ClINi in R3m by PBE+D3(BJ) → cell parameter a 3.706 Å, lattice constant c 18.02 Å, density 5.137 g/cc, mean NN distance 2.535 Å, mean spacing of neighbouring layers 6.006 Å
PtSe₂Te₂Ti in Pm by r2SCAN+D3(BJ) → cell parameter a 6.220 Å, b-axis length 3.740 Å, lattice constant c 6.263 Å
GeO₃Pt in Cc, gallium-on-germanium substitution, dopant: Ga, 16.7% by DFT-PBEsol → cell parameter a 4.215 Å, b-axis length 11.84 Å, lattice constant c 5.128 Å, mean dopant-site bond length (CN = 5) 2.007 Å, ΔV/V (per-atom volumes) -0.371 %
MoNTa in P4/nmm, fluorine-on-nitrogen substitution, sublattice concentration 1/8 by DFT-PBE → cell parameter a 3.100 Å, lattice constant c 7.936 Å, mean dopant-site bond length (CN = 6) 2.403 Å, ΔV/V (per-atom volumes) 1.941 %
Sr3SnTi2O9 in Cmmm by DFT-PBEsol → cell parameter a 5.584 Å, b-axis length 16.76 Å, lattice constant c 3.962 Å, density 5.564 g/cc, mean NN distance 2.099 Å, mean nearest-neighbour (NN) distance of titanium for a coordination number of 6 1.956 Å
Cd₃S₂Se in P3m1, chlorine-on-selenium substitution (site 2 of 2), dopant: Cl, 16.7% by DFT-PBEsol → cell parameter a 4.190 Å, lattice constant c 20.64 Å, mean dopant-site bond length (CN = 4) 2.749 Å, ΔV/V (per-atom volumes) 0.958 %
SiC in Cmc21, In substituting for Si (site 2 of 2), under +2% of biaxial strain in the (11-20) plane, 25% In by DFT-PBEsol → cell parameter a 3.193 Å, b-axis length 5.441 Å, lattice constant c 10.28 Å, mean dopant-site bond length (CN = 4) 2.109 Å, ΔV/V (per-atom volumes) 4.091 %
zirconium sulfocarbide MAX phase, chlorine-on-sulfur substitution, sublattice concentration 1/8 by DFT-r2SCAN → cell parameter a 3.428 Å, lattice constant c 12.24 Å, mean dopant-site bond length (CN = 6) 2.755 Å, ΔV/V (per-atom volumes) 0.345 %